Computed values

According to DFT-LDA, ZrVWSi6 (space group Fmm2) has a density of states within about 0.2 eV of the Fermi level of 0.259 states/eV per atom.
According to DFT (PBEsol), orthorhombic ordered Mg0.6Zn0.2Cd0.2 (space group Imm2, #44) (under 1 GPa) has a density of states within about 0.2 eV of the Fermi level of 0.302 states/eV per atom.
According to SCAN, orthorhombic Mg5Ti3 (space group Pmmm, #47) (at the lattice parameters of Ti3In5) has a density of states within about 0.2 eV of the Fermi level of 0.638 states/eV per atom, a spin polarisation near the Fermi level of -5.04 % and a largest spin moment on one atom of 1.146 μB.
According to optB86b-vdW, Mg3Au4Al (space group P4/mmm) has a density of states within about 0.2 eV of the Fermi level of 0.305 states/eV per atom.
According to DFT-LDA, tetragonal AuPd3 (space group I4/mmm, #139) has a density of states within about 0.2 eV of the Fermi level of 1.557 states/eV per atom and a mean Fermi velocity of 2.501 10⁵ m/s.
According to OFR2, trigonal Al2Pt3PdZr2 (space group P3m1, #156) has a density of states within about 0.2 eV of the Fermi level of 0.567 states/eV per atom.
According to BLYP, hexagonal vanadium monoxide (space group P-62m, #189) has a density of states within about 0.2 eV of the Fermi level of 0.963 states/eV per atom, a spin polarisation near the Fermi level of 55.00 % and a largest spin moment on one atom of 0.860 μB.
At the SG4 level, Cu2Al (space group C2/m) shows a density of states within about 0.2 eV of the Fermi level of 0.253 states/eV per atom.
According to DFT-LDA, 2H-gold (-1% [11-20] uniaxial strain) has a density of states within about 0.2 eV of the Fermi level of 0.283 states/eV per atom and a mean Fermi velocity of 13.53 10⁵ m/s.
At the r2SCAN meta-GGA level, Ti3Ir2CuGaAl2 (space group Amm2) shows a density of states within about 0.2 eV of the Fermi level of 0.414 states/eV per atom.
At the r2SCAN-L level, Ti2S (space group P-3m1) shows a density of states within about 0.2 eV of the Fermi level of 0.445 states/eV per atom and a mean Fermi velocity of 2.366 10⁵ m/s.
According to WC, trigonal SnCdPbTe3 (space group P3m1, #156) has a density of states within about 0.2 eV of the Fermi level of 0.104 states/eV per atom.
According to DFT-LDA, cubic SnIn3 (space group Pm-3m, #221) (remark: doubtful) has a density of states within about 0.2 eV of the Fermi level of 0.412 states/eV per atom and a mean Fermi velocity of 11.52 10⁵ m/s.
At the r2SCAN+SOC level, trigonal AlCuAu (space group P3m1, #156) (at the lattice parameters of AuCuZn) shows a density of states within about 0.2 eV of the Fermi level of 0.227 states/eV per atom and a mean Fermi velocity of 10.64 10⁵ m/s.
At the OFR2 level, tetragonal AlZn2Mo (space group P4/mmm, #123) shows a density of states within about 0.2 eV of the Fermi level of 0.614 states/eV per atom and a mean Fermi velocity of 3.478 10⁵ m/s.
According to HISS, cubic Rh6Ti2B (space group Fm-3m, #225) has a density of states within about 0.2 eV of the Fermi level of 0.387 states/eV per atom.
According to TASK, tetragonal Sn2AlMgBa (space group I-4m2, #119) (+0.75% [001]/[100] shear strain) has a density of states within about 0.2 eV of the Fermi level of 0.349 states/eV per atom.
According to DFT (PBEsol), Rh2Al3 (space group P-3m1) (on the lattice of Pt2Al3) has a density of states within about 0.2 eV of the Fermi level of 0.592 states/eV per atom.
According to SOGGA, Zr2TiAu (space group P4/mmm) (on the lattice of Zr2TiCu) has a density of states within about 0.2 eV of the Fermi level of 0.780 states/eV per atom.
At the SCAN+rVV10 level, monoclinic CuNb (space group P2/m, #10) shows a density of states within about 0.2 eV of the Fermi level of 0.825 states/eV per atom.
At the OFR2 level, rhombohedral Bi2Pt2Pd (space group R-3m, #166) (under biaxial strain of -2% in the (0001) plane) shows a density of states within about 0.2 eV of the Fermi level of 0.426 states/eV per atom, an energy relative to the unstrained cell of 8.615 meV/atom and a mean in-plane stress, positive in tension of -3.226 GPa.
At the r2SCAN-L level, omega-Fe (space group P6/mmm) shows a density of states within about 0.2 eV of the Fermi level of 0.866 states/eV per atom, a mean Fermi velocity of 3.245 10⁵ m/s, a spin polarisation near the Fermi level of -51.21 % and a largest spin moment on one atom of 2.704 μB. As measured, Fe (γ (fcc), Fm-3m) has an ordered moment of 0.7 μB (for Fe, approximate, metastable γ-Fe at low temperature).
According to r2SCAN+SOC, YRuCu (space group Imma) (+2% biaxial strain in the (001) plane) has a density of states within about 0.2 eV of the Fermi level of 0.657 states/eV per atom, an energy relative to the unstrained cell of 7.447 meV/atom and a mean in-plane stress, positive in tension of 3.306 GPa.
At the r2SCAN-L level, Hf3Zn2Sn (space group P4/mmm) shows a density of states within about 0.2 eV of the Fermi level of 0.682 states/eV per atom.